## Th3P4-type Th3Sb4, V_Sb^× center, 28-atom cell
DFT-r2SCAN results
average outward movement of the atoms coordinating the defect site: 0.021 Å
max. displacement of host atoms: 0.200 Å

## tetragonal TaCoAl5 [P4/mmm], V_Ta^× center, 28-atom cell
DFT-r2SCAN results
average outward movement of the atoms coordinating the defect site: -0.038 Å
max. displacement of host atoms: 0.059 Å

## orthorhombic Ba2AuCu [Pmc2_1], V_Ba^× center (next to 4 Au and 3 Cu), 32-atom cell
DFT-r2SCAN results
average outward movement of the atoms coordinating the defect site: 0.069 Å
max. displacement of host atoms: 0.231 Å

## trigonal Nb6FeSn2 [P31m], V_Nb^× center (13-fold site), 27-atom cell
DFT-r2SCAN results
average outward movement of the atoms coordinating the defect site: -0.049 Å
max. displacement of host atoms: 0.173 Å